Simulation summary

[r2SCAN] Se1 Te1 Zr1, As substituting for Se in a sheet, substituted fraction x = 1/12: lattice parameter a = 3.902 Å, thickness t measured between outermost atomic centres = 3.359 Å, average of the 3 shortest interatomic distances from the doping site = 2.618 Å, areal strain based on area per atom = -1.067 %
[r2SCAN] MgAuCuO4 (Imma), Ca substituting for Mg, 1 in 4: lattice parameter a = 5.469 Å, lattice parameter b = 5.849 Å, lattice constant c = 12.10 Å, average of the 4 shortest interatomic distances from the doping site = 2.205 Å, relative change in volume per atom = 3.743 %
[r2SCAN] Fe1 Ga3 (P42/mnm, #136), Pb substituting for Ga (2-fold site), 8.33% Pb-doped: lattice parameter a = 6.311 Å, lattice constant c = 6.513 Å, average of the 2 shortest interatomic distances from the doping site = 2.495 Å, relative change in volume per atom = 4.341 %
[PBEsol] H6 Sr1 Te1 (C2/m, #12) (remark: doubtful): lattice parameter a = 10.64 Å
[r2SCAN] C1 In5 N5 Sc1 (P1, #1), distant pair: lattice parameter a = 6.719 Å, lattice parameter b = 6.719 Å, lattice constant c = 9.482 Å, shortest C–C distance = 5.019 Å
[r2SCAN] Bi1 Fe2 O6 Sc1 (R3, #146), Co substituting for Fe (site 2 of 2), 12.5% Co-doped: lattice parameter a = 5.373 Å, lattice constant c = 13.92 Å, average of the 6 shortest interatomic distances from the doping site = 1.968 Å, relative change in volume per atom = -1.628 %
[r2SCAN+D3(BJ)] Nb1 S7 Se1 Sn3 (P3m1, #156), Ga substituting for Sn (site 3 of 3), substituted fraction x = 1/9: lattice parameter a = 3.585 Å, lattice constant c = 23.86 Å, average of the 6 shortest interatomic distances from the doping site = 2.473 Å, relative change in volume per atom = -1.885 %
[HSE06] Ba1 Ga1 Li1 P2 (C2/m, #12): lattice parameter a = 12.93 Å, lattice parameter b = 4.069 Å, lattice constant c = 9.931 Å, crystal density = 4.147 g/cm^3, average nearest-neighbor distance = 2.565 Å, conventional unit-cell parameter β = 122.2 degrees
[r2SCAN] Ba2 Lu1 O6 W1 (Fm-3m, #225), Sr substituting for Lu, substituted fraction x = 1/4: lattice parameter a = 8.392 Å, average of the 6 shortest interatomic distances from the doping site = 2.340 Å, relative change in volume per atom = 2.451 %
[PBEsol] ScMnAsO (P4/nmm): lattice parameter a = 3.667 Å, lattice constant c = 8.133 Å
[r2SCAN] Sc2C (P-3m1), Mg substituting for Sc, 1 in 18: lattice parameter a = 3.321 Å, lattice constant c = 5.645 Å, average of the 3 shortest interatomic distances from the doping site = 2.336 Å, relative change in volume per atom = -0.380 %
[r2SCAN] Pb2TiNbO6 (P4/mmm), Ru substituting for Ti, 1 in 4: lattice parameter a = 4.003 Å, lattice constant c = 8.005 Å, average of the 6 shortest interatomic distances from the doping site = 2.063 Å, relative change in volume per atom = 0.149 %